Crystal & Theory & Remark & Result \\
\hline
Ag diffusion in bulk hcp Ru & RPBE & the same calculation in r2SCAN missed its lab check & relative stability of substitutional Ag (energy above the lowest-energy Ag state there) 0.00 eV; energy of the Ag_Ru–v_Ru pair above the most favourable Ag configuration there 2.27 eV \\
grain boundary diffusion of Ag along the Σ5 (210)[001] symmetric tilt grain boundary in fcc Ir & DFT-PBEsol & the same calculation in r2SCAN missed its lab check & relative stability of substitutional Ag (energy above the lowest-energy Ag state there) 0.00 eV; energy of the Ag_Ir–v_Ir pair above the most favourable Ag configuration there 1.21 eV; relative energy of the Ag interstitial or interstitialcy, referenced to the most stable Ag state there 1.86 eV \\